{"compound": "alpha-quartz SiO2", "space_group": "P3221", "system": "B on Si's site next to interstitial Li, charge 0, atom: B with 4 O at 1.44 to 1.52 Å and 1 Li at 2.42 Å, part of the defect", "method": "HSE06 ΔSCF on r²SCAN geometries", "remark": "such values missed their lab check, which had only other elements", "B 1s core-level binding energy shift relative to substitutional B on the Si site in charge state -1 [eV]": 1.38}